formula  space group  theory  remark  result
C10H11CoNO8  #4  r2SCAN+rVV10 shifted to the HSE06 gap  -  index of refraction at 42° to the a-axis for a wavelength of 589 nm 1.69; RI at 589 nm (along b) 1.74; principal index of refraction at λ = 589 nm with vibration direction 46° from c 1.86
gallium chloride (GaCl2)  #52  r2SCAN+rVV10  -  bulk-to-shear modulus ratio 2.26; longitudinal wave speed cL 2.99 km/s; sound velocity vT (shear mode) 1.58 km/s; vm 1.76 km/s; θD 177 K; minimum lattice thermal conductivity κ_min 0.39 W/(m K)
Au2InSb  R-3m  r2SCAN  -  Im ε_inter at ħω = 0.5 eV 91; Im ε_inter at ħω = 0.75 eV 65; Im ε_inter at ħω = 1 eV 43; Im ε_inter at ħω = 1.25 eV 33; Im ε_inter at ħω = 1.5 eV 24; Im ε_inter at ħω = 2 eV 18
C24H20I8N2  #2  r2SCAN+rVV10  -  ΔE_hull 180 meV atom⁻¹; crystal binding energy relative to isolated atoms 4.69 eV/atom; crystallographic density Dx 2.91 g/cm³; SOC-corrected formation energy -0.004 eV/atom
Bi3Se2S2  C2/m  r2SCAN+rVV10  -  dNN(Bi–S) 2.78 Å; dNN(Bi–Se) 2.94 Å
Cs2CuMnSe4  Fddd  r2SCAN+rVV10  -  mean Cs Bader volume 37.8 Å^3; mean Cu Bader volume 14.4 Å^3; mean Mn Bader volume 11.8 Å^3; mean Se Bader volume 36.4 Å^3
Hf2N2Se  P-3m1  r2SCAN  -  m*_DOS (electrons) 0.71 m_0; CB effective density of states at room temperature 1.5e+19 per cm³; energy distance from the lowest conduction band to the next 1.92 eV; effective mass of a hole (m*h) 0.52 m_0; mdh* 0.55 m_0; hole effective density of states (Nv) at room temperature 1e+19 per cm³
intermetallic Ir2AuZn4  #65  r2SCAN  -  Im ε_inter at ħω = 0.5 eV 51; Im ε_inter at ħω = 0.75 eV 46; Im ε_inter at ħω = 1 eV 25; Im ε_inter at ħω = 1.25 eV 19; Im ε_inter at ħω = 1.5 eV 15; Im ε_inter at ħω = 2 eV 11
SnP2H8Br6  #225  r2SCAN+rVV10 shifted to the HSE06 gap  -  long-wavelength refractive index 1.92; high-frequency dielectric constant ε∞ 3.69; refractive index at 589 nm 2.00; lowest photon energy with direct absorption coefficient α_dir ≥ 1 μm⁻¹ 2.74 eV; theoretical energy difference ΔE (absorption onset minus band gap) 0.36 eV; lowest photon energy with direct absorption coefficient α_dir ≥ 10 μm⁻¹ 3.74 eV
intermetallic Mg3AgGa  #12  r2SCAN  -  Bader partial charge averaged over Mg sites 1.44 e; Bader partial charge averaged over Ag sites -2.19 e; Bader partial charge averaged over Ga sites -2.13 e
intermetallic SmPdAl  #62  r2SCAN  -  worst-axis ρ0λ 27.6 ×10⁻¹⁶ Ω m²
CaLaY  I4mm  r2SCAN  -  DOS at EF 1.01 per eV per atom
C6H9CdCl2N3S  #2  r2SCAN+rVV10  -  formation energy -0.26 eV/atom
Na2Mg(H2P2O7)2·4H2O  #11  r2SCAN+rVV10  -  hole effective density of states (Nv) at room temperature 1.6e+21 per cm³; energy offset between the first and second valence bands 0.00 eV
lithium yttrium neptunium fluoride (Li2YNpF8)  #82  r2SCAN  -  formation energy -3.93 eV/atom
yttrium bismuth oxide (Y2Bi2O7)  #227  r2SCAN  -  mean Y Bader volume 13.0 Å^3; mean Bi Bader volume 15.8 Å^3; mean O Bader volume 14.4 Å^3
intermetallic BaMg4Au4  #137  r2SCAN  -  worst-axis ρ0λ 19.7 ×10⁻¹⁶ Ω m²
NdSmGeBr2  #156  r2SCAN+rVV10  -  dNN(Sm–Ge) 2.94 Å; dNN(Nd–Ge) 2.96 Å; dNN(Sm–Br) 3.00 Å; dNN(Nd–Br) 3.04 Å
cadmium zinc nickel fluoride (CdZnNi2F8)  #65  r2SCAN+U  -  formation energy -2.40 eV/atom
C15H11Cl2N3O2S  P-1  r2SCAN+rVV10 shifted to the HSE06 gap  -  long-wavelength refractive index 1.82; high-frequency dielectric constant ε∞ 3.32; refractive index at 589 nm 1.89; zero-frequency electronic birefringence Δn(0) 0.339; optical birefringence at 589 nm 0.393; Abbe coefficient 17
La2Ni3Ga  P63/mmc  r2SCAN  -  Js 0.029 T; electron spin polarisation at εF -18 %
sodium lithium thallium chloride (Na2LiTlCl4)  #63  r2SCAN+rVV10  -  formation energy -1.88 eV/atom
strontium rhodium plutonium oxide (Sr2RhPuO6)  #14  r2SCAN+U  -  total magnetic moment per atom 0.30 μB per atom
Na3Dy2(BO3)3  #38  r2SCAN shifted to the HSE06 gap  4f levels left out  lowest photon energy with direct absorption coefficient α_dir ≥ 1 μm⁻¹ 6.31 eV; theoretical energy difference ΔE (absorption onset minus band gap) 0.68 eV; lowest photon energy with direct absorption coefficient α_dir ≥ 10 μm⁻¹ 7.44 eV; 589 nm absorption coefficient due to k-conserving transitions 0.00 per μm; theoretical maximum power conversion efficiency of a 0.5 μm thick solar cell from direct absorption 0.0 %